Calculations on Al₂SnO₅ (space group P2/m) (temperature: 1000, phases: crystal) with DFT-r2SCAN yield an AIMD crystal volume at 1000 K of 13.21 Å^3/atom.